Simulation summary

1. 2×1-reconstructed Ge(001), otherwise Cl-terminated, reaction SnH4(g) → SnH3* + H* (dissociative adsorption) at the two atoms of one dimer (bare Ge and bare Ge), A = 2.56 nm² per surface cell: HSE06-D3(BJ)//r2SCAN+rVV10 (remark: r2SCAN+rVV10 missed its lab check on barriers) activation energy from the adsorbed state 0.24 eV, TS energy vs. separated reactants -0.78 eV, reverse activation barrier Ea(rev) 1.47 eV
2. free-standing (111) slab of polar orthorhombic (Pca21) HfO2 with 3 cation layers, c as the polar axis, 4 O removed from each side per 45 Å² cell, 2 F added for every O removed: r2SCAN+rVV10 (remark: not checked against measurements; it may have no barrier to the lower form; only metastable) expansion (+) or contraction (−) of the 1–2 cation layer spacing relative to bulk (numbering starts at the face the polarization points toward) 8.3 %, expansion (+) or contraction (−) of the 2–3 cation layer spacing relative to bulk (numbering starts at the face the polarization points toward) 5.1 %